First-principles data

Formula	Space group	Case	Method	Remark	Lowest ω_opt(Γ) (< 0 if imaginary) [1/cm]
NiPt3Co4	C222	-	r²SCAN	-	78.19
CrGa2S4	P-3m1	under biaxial strain of -0.75% in the (0001) plane	r2SCAN+rVV10	-	-210.8
Al3LaNi	I-4m2	keeping the LaNiGa3 lattice	HSE06	-	48.52
CdS2SeZn2	Imm2	-	PBEsol	-	54.65
CsI6InSr	P312	-	PET-MAD-S 1.6 (machine-learned potential)	-	11.00
B5N2P2As	I-4m2	-3% uniaxial strain along [001]	r²SCAN	-	173.2
CaZnAg4	F-43m	-	MACE-MPA-0 (machine-learned potential)	-	24.40
AgGaMn2Te4	I-42m	-	MACE-MPA-0 (machine-learned potential)	not the ground state	41.29